First-principles data

Crystal & Symmetry & Functional & Hole effective mass m$_{h}$* harmonically averaged over directions [m_e] \\
\hline
MgZnSe2 & R3m & GLLB-SC & 0.394 \\